DFT results

When F$_{O}$ (site 1 of 3) in IrO$_8$S$_2$ (space group C2/m, no. 12) (1 in 24) is calculated with rVV10, the total magnetic moment per cell is 2 μB and the largest local spin magnetic moment μ$_{spin}$ is 0.428 μB.